{"compound": "calcium ruthenium technetium oxide (Ca₃Ru₂Tc₂O₁₂)", "space_group": "P1, no. 1", "method": "DFT-r2SCAN", "volume [A^3/atom]": 11.7}